Calculated properties

DFT (r2SCAN) predicts that Y6Zn5Sn (Cmmm) has a resistivity times mean free path along worst axis of 30.2 ×10⁻¹⁶ Ω m². r2SCAN+rVV10 gives BaAg₂BiSb (#129) a resistivity times mean free path along worst axis of 173 ×10⁻¹⁶ Ω m². DFT (r2SCAN) predicts that Zr₅Zn₃In (#193) has a resistivity times mean free path along worst axis of 51.0 ×10⁻¹⁶ Ω m². DFT (r2SCAN) predicts that SrPt₅Sb₂ (#71) has a resistivity times mean free path along worst axis of 18.2 ×10⁻¹⁶ Ω m². DFT (r2SCAN) gives YScRuSi₂ (#119) a resistivity times mean free path along worst axis of 21.9 ×10⁻¹⁶ Ω m². r2SCAN+rVV10 gives Ag₃ThI₂Br₆ (#12) a resistivity times mean free path along worst axis of 68.1 ×10⁻¹⁶ Ω m². DFT (r2SCAN) predicts that Hf₂TiNi₂Pd₂As₄ (#6) has a resistivity times mean free path along worst axis of 290 ×10⁻¹⁶ Ω m². DFT (r2SCAN) gives FeCo5Ga4 (P4/mmm) a resistivity times mean free path along worst axis of 64.8 ×10⁻¹⁶ Ω m² and a spin polarisation of current of 25 %.